Calculated properties

[DFT-PBEsol] Mg2ZnO3 (P4/mmm), Zn-site Cd (Cd(Zn)), substitution level 1/8: substitution energy = 1.40 eV